DFT results

r2SCAN gives Na4PmTb3S8 (R-3m) an electron mass (in the ab plane) of 0.53 m_e and an electron mass (along c) of 0.76 m_e. r2SCAN gives Ca3Pd9AuB2 (P-3m1) an absorption of a small sphere in water (400 to 700 nm) of 20 μm²/μm³ and an absorption of a small sphere in water (700 to 1350 nm) of 4.7 μm²/μm³.